Compound & Space group & experiment & Theory & Formation energy per atom [eV atom⁻¹] \\
\hline
RaSc2O4 & Pnma & - & r2SCAN meta-GGA & -3.44 \\
orthorhombic palladium disulfide & Pbca, orthorhombic & formation enthalpy = -19.4 kcal/mol (298 K) & r2SCAN+rVV10 & -0.35 \\